Simulation summary

When MgPt2Si2 [C2/m] is calculated with HSE06, the cell volume per atom is 16.4 Å³ per atom.

When AlZn3GaSe6 [R3m] (on the lattice of ScZn3GaSe6) is calculated with HSE06+D3(BJ), the calculated smallest direct gap is 0.324 eV.

We ran r²SCAN on ordered CoPSe0.25S0.75 [R3] (under biaxial strain of +1.2% in the (10-10) plane) (remark: without LO-TO splitting) and found that its highest optical phonon frequency at Γ is 468 cm^-1.

We ran r²SCAN on titanium orthosilicate [I4_1/amd] and found that its bulk modulus B0 is 247 GPa.

We ran GW (G0W0@r2SCAN) on ordered Sr0.5Ca0.5F2 [Cmmm] and found that its calculated bandgap is 10.32 eV.

When YRu2Ga2C [P4/mmm] is calculated with PET-OMat-S (machine-learned potential), the E_f is -0.41 eV atom⁻¹.

We ran MS-B86bl on Al3Pt [Pm-3m] and found that its cell volume per atom is 15.0 Å³ per atom.

We ran r²SCAN on Ti2TaC3 [P-3m1] (remark: without LO-TO splitting) and found that its highest optical phonon frequency at Γ is 672 cm^-1.

We ran HSE06 on TiTaSi3C5 [P3m1] and found that its cell volume per atom is 11.6 Å³ per atom.

When ordered Rb0.5K0.5O3 [C2/m] is calculated with HSE03, the calculated bandgap is 0.00 eV.

When Al3Se2S2 [C2/m] is calculated with SG4, the E_f is -0.80 eV atom⁻¹.

When cadmium thioindate [I-42m] (sheared by +3% between the [001] and [100] axes) is calculated with PBEsol, the calculated bandgap is 1.24 eV. Experimentally, unstrained CdIn2S4 (spinel, Fd-3m) has a band gap of 2.2 eV (298 K, indirect).

When PdNiBr6 [R-3] is calculated with mBEEF (remark: not the ground state), the max. atomic spin moment ms is 1.425 μ_B.

When SrPd7 [Fm-3m] is calculated with LDA, the cell volume per atom is 15.5 Å³ per atom.

We ran PET-OMat-S (machine-learned potential) on LiPdAu6 [I4/mmm] and found that its isotropic shear modulus μ (Hill approximation) is 19.94 GPa, its Hill Young's modulus EH is 56.62 GPa, its C11 is 140.8 GPa, its C12 is 104.7 GPa, its C13 is 111.1 GPa and its C33 is 125.6 GPa.

When TaMo4 [I4/m] is calculated with HSEsol, the cell volume per atom is 15.6 Å³ per atom.

We ran LDA on FeCu4S4 [I-42m] (ε = +3% along [001], all other strain components zero) and found that its magnetic moment per atom is 0.44 μ_B/atom.

We ran r²SCAN on RhSn2 [I4/mcm] (under biaxial strain of -1% in the (001) plane) (remark: without LO-TO splitting) and found that its highest optical phonon frequency at Γ is 226 cm^-1.

We ran r²SCAN on In4SnO8 [C2/m] and found that its b-axis lattice constant is 3.337 Å, its cell parameter along the c axis is 10.35 Å, its calculated density is 6.269 g/cm^3, its average nearest-neighbor distance ⟨dNN⟩ is 2.052 Å, its cell angle beta (conventional cell) is 125.0 ° and its mean interatomic distance between indium and its 4 nearest neighbouring atoms is 2.100 Å.

When ordered Cd0.25Hg0.75Te [I-42m] (sheared by +4.5% between the [001] and [110] axes) is calculated with PBEsol, the min. optical phonon freq. at Γ (imag. as negative) is 20.61 cm^-1.

When MgZn5S6 [P3m1] is calculated with HSE06, the calculated bandgap is 3.51 eV.

When Ta4Nb3 [R-3m] is calculated with mBEEF, the density of states within about 0.2 eV of the Fermi energy is 1.351 states/eV per atom.

We ran HSE06 on K2NaI2Br [Immm] and found that its calculated density is 3.054 g/cm^3, its average nearest-neighbor distance ⟨dNN⟩ is 3.252 Å, its a is 4.712 Å, its b-axis lattice constant is 6.970 Å, its cell parameter along the c axis is 14.40 Å and its mean interatomic distance between iodine and its 6 nearest neighbouring atoms is 3.439 Å.

We ran Hartree-Fock+SOC on CdHgZn2S4 [P-42m] (+1.8% shear strain between [110] and [001]) (remark: without LO-TO splitting) and found that its highest optical phonon frequency at Γ is 313 cm^-1.